high quartz (SiO2) ((10-10) biaxial strain, ε = +1%) was studied in r2SCAN meta-GGA, where its lattice constant c equals 5.600 Å, its density equals 2.410 g/cm³, its mean distance to the nearest neighbour equals 1.612 Å, its shortest distance from Si to its first shell of neighbours equals 1.611 Å, its longest distance from Si to its first shell of neighbours equals 1.615 Å and its strain normal to the (10-10) plane equals -1.037 %. Measurements on unstrained SiO2 (β-quartz, P6222) find a = 5.02, c = 5.48 Å (single crystal, high-temperature phase, stable above 573 C) and a density of 2.53 g/cm³.
In3Ga2P5 (I-4m2) (+2.4% uniaxial strain along [100]) was studied in DFT (PBE), where its lattice constant c equals 28.67 Å, its density equals 4.346 g/cm³, its mean distance to the nearest neighbour equals 2.494 Å, its shortest distance from P to its first shell of neighbours equals 2.424 Å, its longest distance from P to its first shell of neighbours equals 2.576 Å and its mean transverse strain equals -0.591 %.